With HSEsol, we obtain for rhombohedral BaRaTe₂ (space group R3̄m) a total magnetic moment per atom of 0.0 μ_B/atom.
With DFT (r2SCAN), we obtain for rhombohedral AuPt₆La₂ (space group R3̄m) a total magnetic moment per atom of 0.0 μ_B/atom.
Calculations on orthorhombic Ta₂SrO₆ (space group Cmcm) with DFT (r2SCAN) yield a total magnetic moment per atom of 0.0 μ_B/atom.
With DFT-PBE, we obtain for Rb2HfF6 (space group Fm-3m) a total magnetic moment per atom of 0.0 μ_B/atom.